DFT results

[DFT (LDA)] Al8 Ca3 Y1 (P3m1, trigonal), Sn atom occupying an Al lattice site (site 3 of 4), 1 in 24: density of states within about 0.4 eV of the Fermi energy = 0.529 states/eV per atom
[hybrid DFT (HSE06)] ordered AlP0.875As0.125 (Amm2, orthorhombic), neutral P vacancy (site 2 of 5), 32-atom cell: theoretical HOMO-LUMO gap = 0.000 eV, highest spin moment of any atom = 0.068 Bohr magnetons